r2SCAN run on PtSe2, sheet, +1% uniaxial strain in its plane, at right angles to a shortest lattice vector finished: electron affinity χ = 4.41 eV
PBEsol run on ordered CdSe₀.₈Te₀.₂ (C2/m), at 0.5 GPa finished: mean atomic volume = 23.2 Å³/atom
PBE run on Ni₂PdCo (C2/m) finished: magnetization M = 0.86 μ_B/atom
MACE-MPA-0 (machine-learned potential) run on IrCoGe (P63/mmc) finished: C44 = 65.11 GPa
PBE run on Cs4BiNbCl12 (R-3m) finished: mean atomic volume = 37.3 Å³/atom
WC run on HgNa₄Sb₂ (R-3m) finished: C13 = 7.31 GPa, C33 = 46.23 GPa, C44 = 3.56 GPa, νH = 0.300, polycrystalline longitudinal sound velocity = 2.831 km/s, transverse elastic wave velocity in the polycrystal = 1.512 km/s
LDA run on GeSi3C3Sn (Pm), at 5 GPa finished: mean atomic volume = 13.2 Å³/atom
PBE run on Zr2S3Se (P3m1) finished: theoretical band gap Eg = 0.43 eV
LDA run on KCu4In6 (P-6m2) (remark: doubtful) finished: electronic density of states near the Fermi level (within about 0.4 eV) = 0.337 states/eV per atom
PBE run on CuCo (Pmmn) finished: magnetization M = 0.76 μ_B/atom
PBE run on ThCr2Si2-type PrCo2Si2 (I4/mmm), -0.8% biaxial strain in the (001) plane finished: theoretical band gap Eg = 0.00 eV
PET-OMat-S (machine-learned potential) run on NaCl-type CeO finished: mean atomic volume = 15.4 Å³/atom
PBE run on ordered Zn₀.₂₅Cd₀.₇₅S (Amm2), Ima2 order finished: formation enthalpy = -0.66 eV atom⁻¹
PBEsol run on ordered Ta₀.₅Nb₀.₅C (P-6), +1.2% biaxial strain in the (0001) plane finished: relative change in the (0001) interplanar spacing = -1.001 %
PBE run on FeRuBi₂O₆ (R3) finished: maximum local spin moment = 3.526 μ_B
r2SCAN0 run on TiZrMg₂O₆ (I4mm) finished: theoretical band gap Eg = 5.39 eV